First-principles data

Cu5TaO6 (No. 12) by r2SCAN+U+rVV10 => volume 12 Å³/atom
NaBiTe2 (No. 227) by r²SCAN => volume 33 Å³/atom